Calculated properties

[rev-vdW-DF2] a single Ag adatom on monolayer h-BN (remark: the same calculation in r2SCAN+rVV10 missed its lab check on metal adatoms): adsorption energy from the free atom (negative if bound) = -0.192 eV
[PBEsol] single Fe atom adsorbed on Rh(111) (remark: the same calculation in r2SCAN+rVV10 missed its lab check on metal adatoms): adsorption energy from the free atom (negative if bound) = -4.691 eV
[r2SCAN+rVV10] Nb monomer on bare InP(110) (remark: this method missed its lab check on metal adatoms; the adatom is only metastable, as it can enter the surface; the adatom is metastable, as it's lower once it enters or rearranges the surface; it lies within the top layers, so is no ordinary adatom): adsorption energy from the free atom (negative if bound) = -3.732 eV
[r2SCAN+rVV10] single V atom adsorbed on Ti(0001) (remark: this method missed its lab check on metal adatoms): adsorption energy from the free atom (negative if bound) = -3.986 eV
[r2SCAN+rVV10] single W adatom on the Ru(0001) surface whose outermost layer is one-quarter Pd (remark: this method missed its lab check on metal adatoms; the added element's arrangement is assumed): adsorption energy from the free atom (negative if bound) = -6.939 eV